Simulation summary

Q: What does SCAN+rVV10 give for GaInLa2 (P4/mmm)?
A: The ΔH_f is -0.67 eV/atom.

Task: estimate the r2SCAN result for BeGePAs (I2_12_12_1).
Answer: ΔH_f -0.29 eV/atom

Q: What does HSE06 give for Ag4Si (I-42m)?
A: The ΔH_f is 0.09 eV/atom.

Task: estimate the r2SCAN result for WNbSe2Te2 (P-6m2) (remark: doubtful: it includes the strain energy of another functional's geometry).
Answer: ΔH_f -0.47 eV/atom

Task: estimate the HSE06 result for Co5Zr (F-43m).
Answer: ΔH_f -0.20 eV/atom

Q: What does r2SCAN+rVV10 give for Ta2VRu3Co3Pt3 (P-1)?
A: The ΔH_f is -0.35 eV/atom.

Task: estimate the PBEsol result for GaZnCuSe3 (Cm).
Answer: ΔH_f -0.51 eV/atom

Q: What does OFR2 give for NbTiCN (Pmma)?
A: The ΔH_f is -1.20 eV/atom.